DFT results

Task: estimate the PBE+D3 result for a (010) slab of Hg$_{2}$Zn$_{3}$SeTe$_{4}$ in Imm2, no. 44 (4.3 Å film).
Answer: ionization potential 4.86 eV

Task: estimate the hybrid DFT (HSE06) result for a (11$\bar{2}$0) slab of MgZnSe$_{2}$ in R3m, no. 160 (12.2 Å film).
Answer: ionization potential 6.57 eV

Experimentally, AlAs (F-43m) has an ionisation energy of 6 eV.
Q: What does DFT (r2SCAN) give for a (110) slab of AlAs (4.0 Å film)?
A: The ionization potential is 5.95 eV.

Q: What does DFT-PBEsol give for a (001) slab of LuNbO$_{4}$ in P2$_{1}$, no. 4 (16.0 Å film)?
A: The ionization potential is 3.73 eV.

Q: What does DFT-PBEsol give for a (001) slab of Mg$_{2}$ZnO$_{3}$ in I4/mmm, no. 139 (6.3 Å film)?
A: The ionization potential is 4.56 eV.

Q: What does DFT (LDA) give for a two-dimensional structure of rhombohedral Bi$_{2}$Se$_{3}$ in R$\bar{3}$m, no. 166 (1 layer)?
A: The ionization potential is 6.24 eV.

Experimentally, HgTe (F-43m) has an ionisation energy of 5.5 eV (photoelectric threshold).
Q: What does HSEsol give for a (110) slab of HgTe in F$\bar{4}$3m, no. 216 (4.7 Å film)?
A: The ionization potential is 5.60 eV.

Task: estimate the DFT-PBEsol result for a (010) slab of GaBO$_{2}$S in Ima2, no. 46 (9.0 Å film).
Answer: ionization potential 6.29 eV